DFT results

According to hybrid DFT (HSE06), trigonal manganese titanium oxide Mn₂TiO₆ in P3̄1m, trigonal has a size of the largest magnetic moment inside any manganese atomic sphere of 2.57 μ_B.

According to hybrid DFT (HSE06), tetragonal barium nickel tin oxide BaNi₂Sn₂O₇ in I4/mmm, tetragonal has a size of the largest magnetic moment inside any nickel atomic sphere of 1.70 μ_B.

At the hybrid DFT (HSE06) level, KOs2O8 in P-1 shows a size of the largest magnetic moment inside any osmium atomic sphere of 0.17 μ_B.

According to hybrid DFT (HSE06), monoclinic K₈O₄Br in C2/m, monoclinic has a size of the largest magnetic moment inside any oxygen atomic sphere of 0.46 μ_B.

According to hybrid DFT (HSE06), polydymite (trinickel tetrasulfide) has a size of the largest magnetic moment inside any nickel atomic sphere of 1.31 μ_B and a size of the largest magnetic moment inside any sulfur atomic sphere of 0.13 μ_B.

At the hybrid DFT (HSE06) level, monoclinic Ag₅Cl₅F₂ in C2/m, monoclinic shows a size of the largest magnetic moment inside any silver atomic sphere of 0.43 μ_B and a size of the largest magnetic moment inside any chlorine atomic sphere of 0.23 μ_B.

According to hybrid DFT (HSE06), monoclinic rubidium silver fluoride RbAg₅F₈ in C2/m, monoclinic has a size of the largest magnetic moment inside any silver atomic sphere of 0.37 μ_B and a size of the largest magnetic moment inside any fluorine atomic sphere of 0.10 μ_B.

According to hybrid DFT (HSE06), orthorhombic nickel scandium indium telluride NiScInTe₃ in Cmcm, orthorhombic has a size of the largest magnetic moment inside any nickel atomic sphere of 0.92 μ_B.

According to hybrid DFT (HSE06), FeIn2TiO6 in P1 has a size of the largest magnetic moment inside any iron atomic sphere of 3.39 μ_B.

At the hybrid DFT (HSE06) level, monoclinic lithium nickel silicate in Pc, monoclinic shows a size of the largest magnetic moment inside any nickel atomic sphere of 1.68 μ_B.

At the hybrid DFT (HSE06) level, orthorhombic cesium copper chromium fluoride CsCuCrF₆ in Imma, orthorhombic shows a size of the largest magnetic moment inside any chromium atomic sphere of 2.41 μ_B and a size of the largest magnetic moment inside any copper atomic sphere of 0.84 μ_B.

According to hybrid DFT (HSE06), orthorhombic indium rhodium oxide InRh₃O₆ in Cmmm, orthorhombic has a size of the largest magnetic moment inside any rhodium atomic sphere of 0.92 μ_B.